crystal  case  theory  remark  Fermi level position above the GaN VBM where the stable charge state changes between +4 and +3 [eV]  Fermi level position above the GaN VBM where the stable charge state changes between +3 and +1 [eV]
C_Ga defect near the Al₂O₃-on-GaN(0001) interface  interface 1 (Al₂O₃ on Ga-polar GaN(0001)), 3.3 Å into the GaN  HSE06 hybrid DFT  one site in one model; includes a wider rearrangement of the stack; involves a charge at which the stack's own anions bond to each other; an unsure charge correction; this method missed its lab check  0.56  1.46